Computed values

## Cr segregant at the Σ11 (113)[1-10] STGB in fcc Rh, solute on the Rh site 1.3 Å away from the interface plane, boundary area of 0.84 nm² per solute atom
r²SCAN results
remark: this method missed its lab check
E_seg relative to a substitutional site in bulk Rh (negative if bound): -0.02 eV